Simulation summary

According to DFT (PBEsol), P42/nmc-phase ZrO₂ with 12.5% Al and 6.25% Ti cation substitution, compensated by vacancies on 3.12% of the O sites (stress-free, one quasi-random Zr26Al4Ti2O62 cell) (remark: not checked against measurements) has a shortest edge of the pseudocubic cell of 5.028 Å, a middle edge of the pseudocubic cell of 5.049 Å and a longest edge of the pseudocubic cell of 5.189 Å.

At the DFT (PBEsol) level, HfO₂ in the tetragonal P42/nmc phase with 6.25% gadolinium and 6.25% niobium substitution on the cation sublattice (stress-free, one quasi-random Hf28Gd2Nb2O64 cell) (remark: not checked against measurements; the tetragonal cell is distorted, and is tetragonal only on average) shows a shortest edge of the pseudocubic cell of 5.072 Å, a middle edge of the pseudocubic cell of 5.086 Å and a longest edge of the pseudocubic cell of 5.178 Å.

According to DFT (PBEsol), t-phase (P42/nmc) ZrO₂ with Ca dopants on 3.12% of cation sites and both compensating (1.56%) and uncompensated (3.12%) vacancies on the O sublattice (stress-free, one quasi-random Zr31CaO61 cell) (remark: not checked against measurements) has a shortest edge of the pseudocubic cell of 5.073 Å, a middle edge of the pseudocubic cell of 5.074 Å and a longest edge of the pseudocubic cell of 5.159 Å.

At the DFT-LDA level, HfO₂:Ti (6.25 cat%) in the monoclinic P21/c phase (clamped to the polar phase's (001) plane at +2% biaxial strain, in its own lowest orientation, one quasi-random Hf30Ti2O64 cell) (remark: not checked against measurements) shows a shortest edge of the pseudocubic cell of 5.054 Å, a middle edge of the pseudocubic cell of 5.057 Å and a longest edge of the pseudocubic cell of 5.273 Å.

At the DFT (PBEsol) level, baddeleyite-type (P21/c) Hf₀.₅Zr₀.₅O₂ with Y substituting 6.25% of the cations, dopant-compensating vacancies on 1.56% of the O sites and additional uncompensated vacancies on 1.56% of the O sites (stress-free, one quasi-random Hf15Zr15Y2O62 cell) (remark: not checked against measurements) shows a shortest edge of the pseudocubic cell of 5.137 Å, a middle edge of the pseudocubic cell of 5.203 Å and a longest edge of the pseudocubic cell of 5.298 Å.

At the DFT-LDA level, monoclinic (P21/c) Hf0.5Zr0.5O2 with Y on 12.5% of the cation sites and W on 6.25% of the cation sites (stress-free, one quasi-random Hf13Zr13Y4W2O64 cell) (remark: not checked against measurements) shows a shortest edge of the pseudocubic cell of 5.093 Å, a middle edge of the pseudocubic cell of 5.182 Å and a longest edge of the pseudocubic cell of 5.231 Å.

According to r2SCAN meta-GGA, antipolar orthorhombic Pbca ZrO₂ with a cerium cation fraction of 6.25% (clamped to the polar phase's (001) plane at 0% biaxial strain, in its own lowest orientation, one quasi-random Zr30Ce2O64 cell) (remark: not checked against measurements) has a shortest edge of the pseudocubic cell of 5.076 Å, a middle edge of the pseudocubic cell of 5.098 Å and a longest edge of the pseudocubic cell of 5.305 Å.

According to r2SCAN meta-GGA, tetragonal (P42/nmc) Hf₀.₅Zr₀.₅O₂:Er with Er at a cation-site fraction of 6.25% and compensating V_O at an O-site fraction of 1.56% (clamped to the polar phase's (001) plane at 0% biaxial strain, in its own lowest orientation, one quasi-random Hf15Zr15Er2O63 cell) (remark: not checked against measurements; the tetragonal cell is distorted, and is tetragonal only on average) has a shortest edge of the pseudocubic cell of 5.065 Å, a middle edge of the pseudocubic cell of 5.110 Å and a longest edge of the pseudocubic cell of 5.277 Å.

According to DFT (PBEsol), tetragonal (P42/nmc) Hf0.5Zr0.5O2 with Ti on 6.25% of the cation sites (clamped to the polar phase's (111) plane at +3% biaxial strain, in its own lowest orientation, one quasi-random Hf15Zr15Ti2O64 cell) (remark: not checked against measurements; the tetragonal cell is distorted, and is tetragonal only on average) has a shortest edge of the pseudocubic cell of 5.077 Å, a middle edge of the pseudocubic cell of 5.102 Å and a longest edge of the pseudocubic cell of 5.249 Å.

At the DFT (PBEsol) level, Y/Nb-codoped HfO₂ in the antipolar Pbca phase, 12.5 cation% Y and 12.5 cation% Nb (stress-free, one quasi-random Hf24Y4Nb4O64 cell) (remark: not checked against measurements) shows a shortest edge of the pseudocubic cell of 5.010 Å, a middle edge of the pseudocubic cell of 5.069 Å and a longest edge of the pseudocubic cell of 5.229 Å.

According to DFT (PBEsol), the P21/c monoclinic phase of Hf₀.₅Zr₀.₅O₂ with Mg dopants at 3.12% of cation sites and charge-neutralizing O vacancies at 1.56% of sites (clamped to the polar phase's (111) plane at -2% biaxial strain, in its own lowest orientation, one quasi-random Zr16Hf15MgO63 cell) (remark: not checked against measurements; the monoclinic phase is strongly distorted) has a shortest edge of the pseudocubic cell of 5.038 Å, a middle edge of the pseudocubic cell of 5.148 Å and a longest edge of the pseudocubic cell of 5.336 Å.

At the DFT (PBEsol) level, the P21/c monoclinic phase of Hf₀.₅Zr₀.₅O₂ with Ga dopants at 6.25% of cation sites and charge-neutralizing O vacancies at 1.56% of sites (clamped to the polar phase's (111) plane at +3% biaxial strain, in its own lowest orientation, one quasi-random Hf15Zr15Ga2O63 cell) (remark: not checked against measurements) shows a shortest edge of the pseudocubic cell of 4.969 Å, a middle edge of the pseudocubic cell of 5.141 Å and a longest edge of the pseudocubic cell of 5.305 Å.

At the DFT (PBEsol) level, tetragonal (P42/nmc) Hf₀.₅Zr₀.₅O₂:La with La at a cation-site fraction of 6.25% and compensating V_O at an O-site fraction of 1.56% (stress-free, one quasi-random Hf15Zr15La2O63 cell) (remark: not checked against measurements; the tetragonal cell is distorted, and is tetragonal only on average) shows a shortest edge of the pseudocubic cell of 5.110 Å, a middle edge of the pseudocubic cell of 5.111 Å and a longest edge of the pseudocubic cell of 5.186 Å.

At the HSE06 hybrid DFT level, ZrO₂ in the monoclinic P21/c phase with cation-site fractions of 6.25% Al and 6.25% Gd and a compensating O-site vacancy fraction of 3.12% (stress-free, one quasi-random Zr28Al2Gd2O62 cell) (remark: not checked against measurements) shows a shortest edge of the pseudocubic cell of 5.164 Å, a middle edge of the pseudocubic cell of 5.166 Å and a longest edge of the pseudocubic cell of 5.359 Å.

At the r²SCAN+rVV10 level, HfO₂:Sr (monoclinic P21/c, Sr = 6.25% of cations, compensating V_O = 3.12% of O sites, adjacent cation planes ⊥ polar-phase b filled sequentially with Sr) (stress-free, Hf30Sr2O62 cell) (remark: not checked against measurements) shows a shortest edge of the pseudocubic cell of 5.094 Å, a middle edge of the pseudocubic cell of 5.236 Å and a longest edge of the pseudocubic cell of 5.280 Å.

According to r2SCAN meta-GGA, germanium-doped tetragonal-phase ZrO₂ (P42/nmc), doping level 6.25% of cation sites (clamped to the polar phase's (111) plane at -1% biaxial strain, in its own lowest orientation, one quasi-random Zr30Ge2O64 cell) (remark: not checked against measurements) has a shortest edge of the pseudocubic cell of 5.073 Å, a middle edge of the pseudocubic cell of 5.076 Å and a longest edge of the pseudocubic cell of 5.264 Å.

According to DFT-LDA, P21/c-phase Hf₀.₅Zr₀.₅O₂ with an uncompensated oxygen-vacancy concentration of 3.12% of oxygen sites (clamped to the polar phase's (001) plane at 0% biaxial strain, in its own lowest orientation, one quasi-random Hf16Zr16O62 cell) (remark: not checked against measurements) has a shortest edge of the pseudocubic cell of 4.998 Å, a middle edge of the pseudocubic cell of 5.195 Å and a longest edge of the pseudocubic cell of 5.195 Å.

At the r2SCAN meta-GGA level, antipolar orthorhombic (Pbca) HfO2 with Si on 6.25% of the cation sites (clamped to the polar phase's (111) plane at +1% biaxial strain, in its own lowest orientation, one quasi-random Hf30Si2O64 cell) (remark: not checked against measurements) shows a shortest edge of the pseudocubic cell of 5.029 Å, a middle edge of the pseudocubic cell of 5.072 Å and a longest edge of the pseudocubic cell of 5.232 Å.

At the r2SCAN meta-GGA level, monoclinic (P21/c) Hf0.5Zr0.5O2 with Sc on 6.25% of the cation sites and compensating vacancies on 1.56% of the O sites (clamped to the polar phase's (001) plane at +3% biaxial strain, in its own lowest orientation, one quasi-random Hf15Zr15Sc2O63 cell) (remark: not checked against measurements) shows a shortest edge of the pseudocubic cell of 5.109 Å, a middle edge of the pseudocubic cell of 5.202 Å and a longest edge of the pseudocubic cell of 5.415 Å.

According to HSE06 hybrid DFT, the P21/c monoclinic phase of Hf₀.₅Zr₀.₅O₂ with Sc dopants at 6.25% of cation sites and charge-neutralizing O vacancies at 1.56% of sites (stress-free, one quasi-random Hf15Zr15Sc2O63 cell) (remark: not checked against measurements) has a shortest edge of the pseudocubic cell of 5.143 Å, a middle edge of the pseudocubic cell of 5.178 Å and a longest edge of the pseudocubic cell of 5.308 Å.

At the r²SCAN+rVV10 level, tetragonal (P42/nmc) ZrO2 with Er on 12.5% of the cation sites and compensating vacancies on 3.12% of the O sites (stress-free, one quasi-random Zr28Er4O62 cell) (remark: not checked against measurements) shows a shortest edge of the pseudocubic cell of 5.121 Å, a middle edge of the pseudocubic cell of 5.122 Å and a longest edge of the pseudocubic cell of 5.153 Å.

According to DFT-LDA, monoclinic (P21/c) ZrO2 with Lu on 12.5% of the cation sites and Nb on 12.5% of the cation sites (stress-free, one quasi-random Zr24Lu4Nb4O64 cell) (remark: not checked against measurements) has a shortest edge of the pseudocubic cell of 5.077 Å, a middle edge of the pseudocubic cell of 5.182 Å and a longest edge of the pseudocubic cell of 5.229 Å.

According to r2SCAN meta-GGA, tetragonal (P42/nmc) Hf₀.₅Zr₀.₅O₂:Ca with Ca at a cation-site fraction of 3.12% and compensating V_O at an O-site fraction of 1.56% (clamped to the polar phase's (001) plane at -1% biaxial strain, in its own lowest orientation, one quasi-random Zr16Hf15CaO63 cell) (remark: not checked against measurements) has a shortest edge of the pseudocubic cell of 5.005 Å, a middle edge of the pseudocubic cell of 5.107 Å and a longest edge of the pseudocubic cell of 5.216 Å.

At the DFT (PBEsol) level, Lu-doped Pbcn HfO₂ (6.25 cat.% Lu) with compensating O vacancies on 1.56% of O sites (stress-free, one quasi-random Hf30Lu2O63 cell) (remark: not checked against measurements) shows a shortest edge of the pseudocubic cell of 4.949 Å, a middle edge of the pseudocubic cell of 5.195 Å and a longest edge of the pseudocubic cell of 5.658 Å.

According to r2SCAN meta-GGA, antipolar orthorhombic (Pbca) ZrO2 with Ge on 3.12% of the cation sites and uncompensated vacancies on 1.56% of the O sites (stress-free, one quasi-random Zr31GeO63 cell) (remark: not checked against measurements) has a shortest edge of the pseudocubic cell of 5.041 Å, a middle edge of the pseudocubic cell of 5.112 Å and a longest edge of the pseudocubic cell of 5.278 Å.

According to DFT (PBEsol), cerium-doped tetragonal-phase Hf₀.₅Zr₀.₅O₂ (P42/nmc), doping level 6.25% of cation sites (clamped to the polar phase's (111) plane at -1% biaxial strain, in its own lowest orientation, one quasi-random Hf15Zr15Ce2O64 cell) (remark: not checked against measurements) has a shortest edge of the pseudocubic cell of 5.067 Å, a middle edge of the pseudocubic cell of 5.073 Å and a longest edge of the pseudocubic cell of 5.192 Å.

According to HSE06 hybrid DFT, monoclinic (P21/c) HfO2 with Al on 12.5% of the cation sites and Nb on 12.5% of the cation sites (stress-free, one quasi-random Hf24Al4Nb4O64 cell) (remark: not checked against measurements) has a shortest edge of the pseudocubic cell of 5.059 Å, a middle edge of the pseudocubic cell of 5.070 Å and a longest edge of the pseudocubic cell of 5.298 Å.

At the r²SCAN+rVV10 level, Hf₀.₅Zr₀.₅O₂ in the monoclinic P21/c phase (clamped to the polar phase's (011) plane at +2% biaxial strain, in its own lowest orientation, one quasi-random Hf16Zr16O64 cell) (remark: not checked against measurements) shows a shortest edge of the pseudocubic cell of 4.917 Å, a middle edge of the pseudocubic cell of 5.030 Å and a longest edge of the pseudocubic cell of 5.355 Å.

According to r2SCAN meta-GGA, Hf₀.₅Zr₀.₅O₂:Ce (12.5 cat%) in the monoclinic P21/c phase (clamped to the polar phase's (001) plane at -2% biaxial strain, in its own lowest orientation, one quasi-random Hf14Zr14Ce4O64 cell) (remark: not checked against measurements; the monoclinic phase is strongly distorted) has a shortest edge of the pseudocubic cell of 5.003 Å, a middle edge of the pseudocubic cell of 5.199 Å and a longest edge of the pseudocubic cell of 5.470 Å.

According to HSE06 hybrid DFT, tetragonal (P42/nmc) Hf₀.₇₅Zr₀.₂₅O₂:Sr with Sr at a cation-site fraction of 3.12% and compensating V_O at an O-site fraction of 1.56% (stress-free, one quasi-random Hf23Zr8SrO63 cell) (remark: not checked against measurements; the tetragonal cell is distorted, and is tetragonal only on average) has a shortest edge of the pseudocubic cell of 5.104 Å, a middle edge of the pseudocubic cell of 5.112 Å and a longest edge of the pseudocubic cell of 5.143 Å.

At the r2SCAN meta-GGA level, the antipolar Pbca phase of ZrO₂ with Gd substituted on 6.25% of the cation sites and 1.56% of the O sites vacant for charge compensation (clamped to the polar phase's (001) plane at +3% biaxial strain, in its own lowest orientation, one quasi-random Zr30Gd2O63 cell) (remark: not checked against measurements) shows a shortest edge of the pseudocubic cell of 4.949 Å, a middle edge of the pseudocubic cell of 5.252 Å and a longest edge of the pseudocubic cell of 5.451 Å.

At the r²SCAN+rVV10 level, the P21/c monoclinic phase of ZrO₂ with Be dopants at 3.12% of cation sites and charge-neutralizing O vacancies at 1.56% of sites (clamped to the polar phase's (111) plane at +2% biaxial strain, in its own lowest orientation, one quasi-random Zr31BeO63 cell) (remark: not checked against measurements) shows a shortest edge of the pseudocubic cell of 4.965 Å, a middle edge of the pseudocubic cell of 5.139 Å and a longest edge of the pseudocubic cell of 5.341 Å.